First-principles data

NaO2F2 [C2/m]
functional: r2SCAN meta-GGA
density of states within about 0.2 eV of the Fermi energy: 0.421 states/eV per atom